Crystal; Space group; Case; Method; Lowest energy to swap two atoms with a machine-learned force field (MLFF-optimized cells, not reoptimized by DFT) [eV]; MLIP energy of the most stable alternative ordering relative to the crystal (smallest cells, or any cell if clearly below the crystal, relaxed with the MLIP but not DFT) [meV per atom]
MgAuIn; F4̄3m; pair: In Mg; a learned potential; 0.36; 30
Lu6Co6Ni16Al; Fm-3m; pair: Co Ni; a learned potential; -0.13; -6
K₃Sc₃Zr₂O₁₀; Cmcm; pair: Sc Zr; a learned potential; 0.15; 0.0
Mn₃SiO₈; P2; pair: Mn Si; a learned potential; -0.08; -6